DFT results

H2O2(ads) → 2 OH(ads) on Rh(111) with 11.9 preadsorbed O atoms per nm², supercell area of 1.01 nm² by harmonic transition-state theory on RPBE//rev-vdW-DF2 (remark: any barrier to entering the layer is left out) => log10 of the reactive sticking probability at 300 °C, assuming no blocking by the layer -6.7
reaction Ru(chd)(CO)3* → Ru(cyclo[CH2CHCHCHCHCH])(CO)3* + H* on Ru(10-15) precovered with 5.9 O per nm², 1.69 nm² cell, chd: 1,3-cyclohexadiene by harmonic transition-state theory on r2SCAN+rVV10//rev-vdW-DF2 (remark: the same calculation in rev-vdW-DF2 missed its lab check on clean surfaces' barriers; the layer rearranges into a higher form than its reference, and a lower one may exist; the search may have missed a lower arrangement of the layer; may be too fast, as any rise to the separated fragments isn't counted) => log10 of the reactive sticking probability at 300 °C, assuming no blocking by the layer 0.0
loss of one H atom from adsorbed CH3CH(CH3)OH to the Mo(110) surface, leaving CH3C(CH3)OH* and H*, at a PF3 precoverage of 3.6 per nm², supercell area of 1.12 nm² by harmonic transition-state theory on RPBE//rev-vdW-DF2 (remark: any barrier to entering the layer is left out; may be too fast, as any rise to the separated fragments isn't counted) => log10 of the reactive sticking probability at 300 °C, assuming no blocking by the layer -14.6
H2O* → OH* + H* on Ir(211) with 1.6 hfac ligands per nm² preadsorbed, 1.82 nm² cell, hfac: hexafluoroacetylacetonate by harmonic transition-state theory on RPBE//rev-vdW-DF2 (remark: any barrier to entering the layer is left out) => log10 of the reactive sticking probability at 300 °C, assuming no blocking by the layer -5.9